Calculated properties

Formula & Space group & System & Theory & Remark & Result \\
\hline
Zr2PdH2 & I4/mmm & (100) surface, 7.9 Å film & DFT (r2SCAN) & - & distance between the film's outermost nuclei 6.684 Å; shortest distance between two atoms 1.953 Å \\
monoclinic K2HSBr(010) slab & P21/m, monoclinic & 12.0 Å thin film & hybrid DFT (HSE06) & - & distance between the film's outermost nuclei 10.66 Å; shortest distance between two atoms 1.343 Å \\
Ca2AsH & P4/nmm & (100) surface, 8.7 Å film & hybrid DFT (HSE06) & - & distance between the film's outermost nuclei 7.574 Å; shortest distance between two atoms 2.212 Å \\
cubic Cs2KIrH6(110) slab & Fm-3m, cubic & 9.3 Å thin film & hybrid DFT (HSE06) & - & distance between the film's outermost nuclei 8.540 Å; shortest distance between two atoms 1.653 Å \\
trigonal BaMg2FeH8(10-10) slab & P-3m1, trigonal & 3.9 Å thin film & hybrid DFT (HSE06) & - & distance between the film's outermost nuclei 2.639 Å; shortest distance between two atoms 1.593 Å \\
tetragonal CrPt(101) slab & P4/mmm, tetragonal & 13.0 Å thin film & DFT (PBEsol) & not the ground state; doubtful & distance between the film's outermost nuclei 10.85 Å \\
tetragonal RbKMgH4(100) slab & I4mm, tetragonal & 8.1 Å thin film & hybrid DFT (HSE06) & - & distance between the film's outermost nuclei 6.531 Å; shortest distance between two atoms 1.939 Å \\
cubic Rb3CoH6(110) slab & Fm-3m, cubic & 11.9 Å thin film & hybrid DFT (HSE06) & - & distance between the film's outermost nuclei 10.89 Å; shortest distance between two atoms 1.537 Å \\
trigonal CsNaPH(11-20) slab & P3m1, trigonal & 20.3 Å thin film & hybrid DFT (HSE06) & - & distance between the film's outermost nuclei 18.71 Å; shortest distance between two atoms 1.438 Å \\
trigonal Ba2NH(11-20) slab & P-3m1, trigonal & 3.9 Å thin film & hybrid DFT (HSE06) & - & distance between the film's outermost nuclei 2.098 Å; shortest distance between two atoms 2.490 Å \\
monoclinic Rb5H3Cl2(010) slab & C2/m, monoclinic & 6.5 Å thin film & hybrid DFT (HSE06) & - & distance between the film's outermost nuclei 5.340 Å; shortest distance between two atoms 2.766 Å \\
tetragonal Cs4TeHI(100) slab & I4mm, tetragonal & 11.3 Å thin film & DFT (PBEsol) & - & distance between the film's outermost nuclei 9.513 Å; shortest distance between two atoms 2.880 Å \\
tetragonal CaMnAsH(100) slab & P4/nmm, tetragonal & 7.6 Å thin film & DFT (PBEsol) & - & distance between the film's outermost nuclei 6.013 Å; shortest distance between two atoms 2.178 Å \\
tetragonal K2PtH4(100) slab & P42/mnm, tetragonal & 13.9 Å thin film & hybrid DFT (HSE06) & - & distance between the film's outermost nuclei 13.29 Å; shortest distance between two atoms 1.640 Å \\
trigonal K2PdNiH6(11-20) slab & P-3m1, trigonal & 11.2 Å thin film & DFT (r2SCAN) & - & distance between the film's outermost nuclei 10.09 Å; shortest distance between two atoms 1.557 Å \\
trigonal Ti6Ta2Mo(0001) slab & P-3, trigonal & 11.2 Å thin film & DFT (PBEsol) & - & distance between the film's outermost nuclei 9.990 Å \\